Computed values

Formula; Space group; System; Theory; Result
La2TiO5; Pnma; -1% biaxial strain in the (001) plane; r²SCAN; hole effective mass m_h* harmonically averaged over directions 2.235 m_0
SnMgO₂; P4mm; -; vdW-DF-cx; formation enthalpy -1.9 eV/atom
ScHf₃Al₁₂; P4mm; -2% uniaxial strain along [001]; GGA-PBE; mean transverse normal strain 0.383 %
HfZrS₄; -; ultrathin sheet, +1% uniaxial strain in its plane, at right angles to a shortest lattice vector; PBE0@PBE; VBM depth below vacuum 7.4 eV
PdSeS; Pca2₁; -1% biaxial strain in the (001) plane; rev-vdW-DF2; V/N 20 Å3/atom
Pd2NiSn; Pmmn; -; GGA-PBEsol; V/N 15 Å3/atom
GaAl₃As₃Sb; Cm; -; GLLB-SC; hole effective mass m_h* harmonically averaged over directions 0.225 m_0
Ge₂Y₂Te₅; P-3m1; -; PET-OMat-S (machine-learned potential); V/N 33 Å3/atom